Simulation summary

| Compound | Space group | System | Functional | Remark | Result |
|---|---|---|---|---|---|
| ZnBiTe | No. 31 | - | r2SCAN | without LO-TO splitting | highest zone-center phonon frequency 146 cm-1 |
| CdBe5S4Te2 | No. 156 | - | PBEsol | - | hole mass (harmonic mean over directions) 0.353 m_e; shear modulus (Hill average) 40.95 GPa; Young's modulus (Hill average) 103.3 GPa; elastic constant C11 125.2 GPa; elastic constant C12 43.21 GPa |
| BaCaBiF | No. 129 | - | r2SCAN | doubtful | hole mass (harmonic mean over directions) 0.939 m_e |
| Zn2SeTe | P3m1 | - | LDA | - | volume 24.4 Å³/atom |
| WTiMoS6 | No. 156 | - | HSE06+D3(BJ) | - | formation energy -1.16 eV/atom |
| Ag6InSb | No. 187 | - | r2SCAN | - | density of states within about 0.2 eV of the Fermi level 0.244 states/eV per atom |
| ordered In0.2Ga0.4Al0.4N | No. 119 | - | HSE12s | - | calculated band gap 2.81 eV |
| ordered Mn2Ga0.5Al0.5 | No. 65 | - | HSE06 | - | density of states within about 0.2 eV of the Fermi level 0.556 states/eV per atom |
| HfWRuC | No. 187 | - | OFR2 | - | formation energy -0.31 eV/atom |
| Ca2CdO3 | Immm | - | HSE06 | - | calculated band gap 3.58 eV |
| ordered Ga0.25Al0.75N | No. 115 | (100) biaxial strain, ε = +1% | r2SCAN | doubtful: the pseudopotential, basis or grid may have caused an error | lowest optical phonon at the zone centre (negative if imaginary) 182.5 cm⁻¹ |
| SrIrNi | No. 74 | - | LDA | - | density of states within about 0.2 eV of the Fermi level 0.746 states/eV per atom |